First-principles data

Compound  Case  Functional  Kinetic energy of the SiCl along the normal (at 9.46 fs) [eV]  Kinetic energy of the SiCl along the normal (at 19.61 fs) [eV]  Kinetic energy of the SiCl along the normal (at 32.69 fs) [eV]  Kinetic energy of the SiCl along the normal (at 47.8 fs) [eV]  Kinetic energy of the SiCl along the normal (at 65.4 fs) [eV]  Kinetic energy of the SiCl along the normal (at 85.2 fs) [eV]
hydrogen-terminated silicon (100)-(2×1) with singly capped dimer atoms and 3.4 × 10¹⁴ cm⁻² of chlorine in place of hydrogen  recoil ejection of SiCl from the surface, one run with SiCl recoiling as a unit at an initial 10.13 eV along the outward normal, bound to the surface by 3 Si–Si bonds, its Si starting 1.96 Å below the uppermost atom, 1.18 nm² supercell at 0 K  r²SCAN molecular dynamics  9.13  6.96  4.42  3.02  2.20  1.51